First-principles data

amorphous phase of TiSi2O6, one Kr atom; transition-state theory on rev-vdW-DF2 on r2SCAN+rVV10 geometries (remark: not checked against measurements; a learned potential made the glass; uncertain by an order of magnitude or more; a real film may be far more permeable); log10 permeability in mol/(m s Pa) at 25 °C (dilute-gas limit, median of 5 cells) -48.8; log10 permeability in mol/(m s Pa) at 200 °C (dilute-gas limit, median of 5 cells) -36.1; log10 permeability in mol/(m s Pa) at 400 °C (dilute-gas limit, median of 5 cells) -29.7; log10 permeability in mol/(m s Pa) at 900 °C (dilute-gas limit, median of 5 cells) -23.2